Calculated properties

Task: estimate the r2SCAN meta-GGA result for BiSb3O8 in C2 (+1% biaxial strain in the (001) plane).
Answer: lowest Γ-point phonon frequency excluding acoustic modes (imaginary reported as negative) 58.35 cm^-1, average high-frequency dielectric constant 4.897 and direction-averaged n(0) 2.213